[r2SCAN] SrYPt2P2(11-20) surface (P-3m1, No. 164), 8.2 Å thick film: surface energy = 1.30 J/m²